{"compound": "LiVTe2", "space_group": "P63/mmc", "method": "GGA-PBEsol", "cell volume per atom [A^3/atom]": 20.8}
{"compound": "ordered Nb3In0.25Al0.75", "space_group": "Pmmm, no. 47", "method": "LDA", "electronic density of states near the Fermi level (within about 0.4 eV) [states/eV per atom]": 1.226}